Calculated properties

Q: What does HSEsol+SOC give for the (100) surface of PbCdSnTe3 [Imm2] (4.4 Å film)?
A: The CBM depth below vacuum is 3.6 eV.

Task: estimate the HSE06 result for a Ge_Si center in tetragonal CaSiN2 [#122] (1 of 16 replaced).
Answer: ΔE_sub 2.6 eV

Q: What does r2SCAN give for a Bi_Cu center in stannite Cu2ZnGeS4 (1 of 10 replaced)?
A: The lattice constant a is 5.342 Å, the unit-cell parameter c is 10.89 Å, the mean distance between the dopant and its 4 nearest neighbours is 2.693 Å and the relative change in volume per atom is 4.920 %.

Q: What does r2SCAN give for a neutral Cu_Al center (site 1 of 5) in rhombohedral TiCuAl5 [#160] (28-atom supercell)?
A: The average displacement of first-nearest-neighbor atoms away from the defect site is -0.022 Å and the max. displacement of host atoms is 0.062 Å.

Task: estimate the EAM (force field) result for orthorhombic Co5NiPt2 [#38].
Answer: average volume per atom 12 Å³ per atom

Task: estimate the r2SCAN result for a neutral Vac_Mg center (site 1 of 3) in rhombohedral Mg3CdZn3O7 [#160] (42-atom supercell) (remark: doubtful: the moment doesn't fit the electron count, so bands are partly filled on this k-mesh).
Answer: total spin moment per cell 1.75 μ_B and highest spin magnetic moment among all atomic sites 0.453 μ_B

Task: estimate the r2SCAN+SOC result for a neutral Vac_Ir center (site 2 of 2) in tetragonal Nb5Ir4Zn [#123] (40-atom supercell).
Answer: density of states within about 0.4 eV of the Fermi energy 0.802 states/eV per atom

Q: What does r2SCAN give for orthorhombic In2SnGeGa2Te6 [#38] (remark: doubtful: the k-mesh, or the interpolation on it, may be too coarse)?
A: The lattice constant a is 6.048 Å and the b is 6.075 Å.